Within rev-vdW-DF2//r²SCAN+rVV10, the reaction HfBr4* → Hf vacancy + HfBr4(g) at a top Hf atom (originally bonded to 5 F and 1 O) on amorphous-phase HfO2, θ(F) = 6.7 nm⁻² (periodic surface cell, 1.19 nm² in area) (remark: not checked against measurements; a state may be metastable; one patch of a glass that a learned potential made; the surface is metastable, as it has a lower form) is found to have a ΔE_des of the etch product of 3.27 eV. Mo_6 cluster on α-cristobalite SiO2(101) with 4.9 single silanols per nm² was studied in r²SCAN+rVV10 (remark: this method missed its lab check; reactions weren't searched for, so a lower one may exist), where its energy difference E(surface bonds broken) − E(lowest intact form) equals -2.19 eV. A Ga atom (neighbours O at 1.83, 1.84 and 1.95 Å; H at 1.59 Å; nearest metal Ga at 3.04 Å; 1.59 Å from the defect) at an O vacancy holding two H (charge +2; as one H on metal and a hydroxyl; the missing O was bonded to 2 Ga and 1 Zn; nearest metals Ga at 1.8 Å, Zn at 2.0 Å, Ga at 2.7 Å, Zn at 3.1 Å and Zn at 3.6 Å) in InGaZnO4 in a low-density amorphous state at 5.24 g/cm³ was studied in r²SCAN ΔSCF (remark: not checked against measurements; a learned potential made the glass; without the cell's charged background, about 0.2 eV higher per unit of positive charge), where its Ga 2p core-level shift (CLS) from the mean Ga binding energy in the pristine film equals 0.34 eV. Within harmonic transition-state theory on r²SCAN+rVV10//rev-vdW-DF2, CHCHO* dissociation to C2H2* + O* at the (110) surface of molybdenum (remark: the same calculation in rev-vdW-DF2 missed its lab check on barriers) is found to have a base-10 logarithm of the forward reaction rate constant in s⁻¹ at 200 °C of 13.0, a base-10 logarithm of the forward reaction rate constant in s⁻¹ at 300 °C of 13.1, a base-10 logarithm of the forward reaction rate constant in s⁻¹ at 400 °C of 13.1 and a log10 of the reverse rate coefficient in s⁻¹ per surface site at 300 °C, for unit coverages of the reacting species of -9.6. Within r²SCAN+rVV10, a surface Al atom (bonded to 3 O, and to N of the adsorbate; 0.3 Å above the adsorbate-free surface's top heavy atom; one of 3 alike) beside intact adsorbed W(NtBu)2(NMe2)2 on clean α-Al2O3(0001) surface (surface concentration Γ = 0.73 nm⁻²) is found to have a min. Al-O bond distance of 1.70 Å, a largest bond length d(Al–O) of 1.78 Å and a d(Al–N_ads) of 1.92 Å. the gas-phase reaction PCl2(NH2) → PCl2 + NH2 was studied in PBE0-D3(BJ) (remark: not checked against measurements), where its bond dissociation enthalpy at 298 K equals 329.3 kJ mol⁻¹ and its ΔS of reaction at T = 298 K and p = 1 bar equals 156 J/(mol K). Within r²SCAN-D4/SMD//B3LYP-D4, Si–O bond cleavage in SiF3-OGe(OH)3 (a cluster model of SiGe oxide) by aqueous HF2⁻ (with 3 extra explicit water molecules and 1 M etchant, via an associative route) (remark: this method missed its lab check) is found to have a largest free energy barrier at 25 °C measured from the reactants or any preceding minimum of 26.2 kJ mol⁻¹ and a log10(k_Eyring/s⁻¹) per bond at 25 °C with 1 mol/L etchant of 8.2. The Si_i defect in α-BeO was studied in HSE06 hybrid DFT (remark: a lower state may be missing; the host's gap may be too narrow; this method missed its lab check), where its charge-state transition level (1−/2−) referenced to the VBM equals 7.14 eV and its charge-state transition level (1−/2−) under the CBM equals 2.42 eV. Within rev-vdW-DF2//r²SCAN+rVV10, the reaction MoCp2H2 → MoH(C5H5)2* + H* (opening one of the surface's Si-Si bonds; MoCp2H2 = bis(cyclopentadienyl)dihydridomolybdenum) on Si(100)-(2×1):H with one H per dimer atom (1.18 nm² of surface per supercell) (remark: r2SCAN+rVV10 missed its lab check on barriers) is found to have an Ea from the adsorbed state of 1.43 eV and a transition-state energy relative to the separated reactants of 0.95 eV. a freestanding (001)-oriented tetragonal Hf0.5Zr0.5O2 (P42/nmc) thin film with a thickness of 6 cation layers (Miller indices referred to a 3.6 × 3.6 × 5.2 Å cell, alternating Hf and Zr planes, 2 O replaced by NH per 26 Å² cell on each surface) was studied in r²SCAN+rVV10 (remark: not checked against measurements; it may have no barrier to the lower form; only metastable), where its avg. cation Bader charge, cation layer no. 1 from surface, avg. of both faces equals 2.52 e, its avg. cation Bader charge, cation layer no. 2 from surface, avg. of both faces equals 2.67 e and its avg. cation Bader charge, cation layer no. 3 from surface, avg. of both faces equals 2.67 e. solid Ga2(C4H7O2)2(Et)4 (C4H7O2 has SMILES CC(=O)C(C)[O-]) (hypothetical molecular crystal isostructural with the Al analogue, space group P-1, 2 f.u. per primitive cell, ordered approximation to a disordered crystal) was studied in rev-vdW-DF2, where its D_calc equals 1.388 g cm⁻³. Within transition-state theory with Eckart tunneling on ωB97M-V//ωB97X-D3(BJ), the gas-phase reaction Hf(MeCp)2(CH3)2 + SiH3OH → Hf(OSiH3)(MeCp)2(CH3) + CH4 (second reactant: a molecular model of a lone silanol, in its smallest model; surface modeled: silica) (remark: not checked against measurements) is found to have a decadic logarithm of the fraction of reactive collisions in the infinite-pressure limit at 100 °C of -8.5, a decadic logarithm of the fraction of reactive collisions in the infinite-pressure limit at 200 °C of -8.2, a decadic logarithm of the fraction of reactive collisions in the infinite-pressure limit at 300 °C of -8.0 and a decadic logarithm of the fraction of reactive collisions in the infinite-pressure limit at 400 °C of -7.8. Within r²SCAN + a Boltzmann size-effect model, cubic Li-Au-In compound Li2AuIn in F-43m, #216 ((001) single crystal, transport along [110], fully diffuse surface scattering (p = 0)) (remark: not checked against measurements; its bulk resistivity comes from a calculation that missed its lab check) is found to have an electrical resistivity at T = 295 K for a square cross-section interconnect line with 5 nm width of 28.7 micro-ohm cm, an electrical resistivity at T = 295 K for a square cross-section interconnect line with 10 nm width of 18.5 micro-ohm cm and an electrical resistivity at T = 295 K for a square cross-section interconnect line with 20 nm width of 13.4 micro-ohm cm. Within ωB97M(2)//PBE0-D3(BJ), the gas-phase reaction Zn(tfac)2 → Zn(tfac) + tfac (tfac: trifluoroacetylacetonato) (remark: not checked against measurements) is found to have a bond dissociation enthalpy at 298 K of 428.5 kJ mol⁻¹. Within RPBE + defect scattering theory, Cu on Si's site in MoSi2 in I4/mmm (remark: not checked against measurements; only the initial slope, as a whole at.% may add far less; may not be converged with the cell's size) is found to have an isotropic average of the dilute-limit defect resistivity per at.% of 91.6 μΩ cm per at.%. Cl_O in amorphous In-Ga-Zn-O (In:Ga:Zn = 5:1:6) (O site originally coordinated by Ga (1.87 Å) and three Zn (2.02, 2.10, 2.14 Å), EF at the CBM, referenced to ½Cl2 and ½O2) was studied in DD-PBE0 (remark: a learned potential made the glass; not checked against measurements; one site in one model; may include the glass's own relaxation), where its formation energy of the defect in the +1 charge state equals 1.38 eV and its formation energy of the defect in the -1 charge state equals 2.46 eV.